Computed values

We ran HSE06 on Mg on B's site next to interstitial H in BN in F-43m (charge -1, spin 1/2, about C3v symmetry) (remark: this charge is never the stable one) and found that its net unpaired spin on all boron atoms combined is 0.10 electrons, its net unpaired spin on all hydrogen atoms combined is 0.51 electrons, its net unpaired spin on all magnesium atoms combined is 0.01 electrons and its net unpaired spin on all nitrogen atoms combined is 0.37 electrons.

When a defect pair of a P-for-Si substitution and a B-for-C substitution in 4H-SiC (in 4H, q=+1, spin 1/2, on quasi-cubic (k) sites of both C and Si, approx. C1 point symmetry) is calculated with r2SCAN on HSE06 geometries, the net unpaired spin on all boron atoms combined is 0.27 electrons, the net unpaired spin on all carbon atoms combined is 0.59 electrons, the net unpaired spin on all phosphorus atoms combined is 0.00 electrons and the net unpaired spin on all silicon atoms combined is 0.14 electrons.